First-principles data

## C3Mo3NbTa2 in No. 156
HSE06 results
D(E) averaged from about 0.2 eV below to about 0.2 eV above EF: 0.291 states/eV per atom